DFT results

Ge2Rh3 (P-3m1) by r²SCAN -> mean interband ε2 from 800 to 2500 nm 18
Pt3Sc2Ti (Immm) by r²SCAN -> mean interband ε2 from 800 to 2500 nm 33